Computed values

Formula & Symmetry & Method & Result \\
\hline
manganese nickel arsenide (MnNi5As) & P4/mmm & r2SCAN meta-GGA & ε_2^inter(3 eV) 12; ε_2^inter(5 eV) 6.9 \\
Pd8SiSb2 & C2/m & r2SCAN meta-GGA & ε_2^inter(0.5 eV) 50; ε_2^inter(0.75 eV) 40; ε_2^inter(1 eV) 34; ε_2^inter(1.25 eV) 36; ε_2^inter(1.5 eV) 26; ε_2^inter(2 eV) 15 \\
scandium palladium silicide (ScPd2Si) & Cmcm & r2SCAN meta-GGA & ε_2^inter(3 eV) 13; ε_2^inter(5 eV) 7.2 \\
HfRuAl3 & Pm-3m & r2SCAN meta-GGA & ε_2^inter(3 eV) 13; ε_2^inter(5 eV) 11 \\